DFT results

* trigonal Cd3SSe2 (P-3m1): PBEsol (remark: doubtful) DOS near EF (about ±0.4 eV) 0.152 states/eV per atom
* monoclinic LiScTaS4 (P2/m), Cl_S center (5-fold site), 25% Cl-doped: PBEsol DOS near EF (about ±0.4 eV) 0.380 states/eV per atom
* PdAu3, thin (111)-oriented layer, ca. 9 Å thick: PBEsol work function Φ 5.38 eV
* monoclinic TiTaNbAl9 (Cm): r2SCAN V/N 15.7 Å³ per atom
* triclinic Sn2SiGeO8 (P1): PBEsol (remark: doubtful) directionally averaged hole effective mass (harmonic mean) 4.572 m_0
* GaGeTe, Te_Ge⁰ center in a sheet, 24 atoms per supercell: RPBE computed widest gap in the density of states around EF 0.503 eV, computed energy gap between occupied and unoccupied states 0.000 eV
* BaS2 (C2/c), neutral O interstitial, 24-atom cell, S-rich: RPBE (remark: doubtful: it includes the strain energy of another functional's geometry) formation enthalpy -0.86 eV
* Zn2ZrTiO6 (C2/m): MACE-MPA-0+D3(BJ) (machine-learned potential) GH 67.28 GPa, Young's modulus (Voigt–Reuss–Hill average) 172.9 GPa, highest Γ-point phonon frequency of the simulation cell 746.1 cm⁻¹
* rhombohedral InAlO3 (R3c): PBE (remark: doubtful: it includes the strain energy of another functional's geometry) ΔEf -2.19 eV/atom
* Rb2SiF6 (Fm-3m), (110) surface, 12.2 Å film: r2SCAN E_vac − E_CBM 0.80 eV
* trigonal RuIrBr6 (P-31m), Ir_i⁰ center, 24 atoms per supercell: PBE+D3(BJ) (remark: doubtful) DOS near EF (about ±0.4 eV) 0.460 states/eV per atom
* trigonal ZrSSe (P-3m1): PBE+D3(BJ) computed bandgap 0.00 eV [measured: band gap = 1.46 eV (single crystal, n-type, approximate)]
* K2HCl (R-3m), (11-20) surface, 4.3 Å film: PBE IP 4.10 eV
* monoclinic SnGe2SiO8 (Pm): PBEsol (remark: doubtful: the cell and its end members may not have kept one structure) energy of mixing ΔE_mix (reference states: Ge3SiO8 and Sn3SiO8, both in space group P2/m) 25.77 meV/atom
* rhombohedral ordered Cd0.4Zn0.6S (R3m): PBEsol V/N 21.3 Å³ per atom
* trigonal ordered HgSe0.5Te0.5 (P3m1), (11-20) surface plane, film thickness 6.9 Å: WC E_vac − E_CBM 4.21 eV